Compound; Space group; Case; Functional; Remark; E_surf [J/m²]
MoPd5; P-62m; (10-10) surface, 4.1 Å film; PET-OMAD-S (machine-learned potential); -; 2.0
(100) F1 Mn1 O3 Sr2 surface; P4/nmm; slab thickness = 5.7 Å; HSE12s; "not the ground state; doubtful: it includes the strain energy of another functional's geometry"; 1.0
(001) Cu2 O1 Ti3 surface; P4132; slab thickness = 5.0 Å; r2SCAN; -; 2.2
Fe2Co2Ni; I4mm; (100) surface, 7.4 Å film; vdW-DF-cx; doubtful: it includes the strain energy of another functional's geometry; 3.2
(100) nickel(II) antimonate surface; P42/mnm; slab thickness = 9.3 Å; HISS; doubtful: it includes the strain energy of another functional's geometry; 1.5
(110) Ag1 Cu1 Sn1 surface; F-43m; slab thickness = 10.7 Å; r2SCAN; -; 0.9
(010) Mg1 Pb2 Se4 Sn1 surface; C2/m; slab thickness = 6.3 Å; r2SCAN; -; 0.5
(001) Cu1 Ir1 Mg3 surface; Cmcm; slab thickness = 8.9 Å; HSE06; doubtful: it includes the strain energy of another functional's geometry; 1.1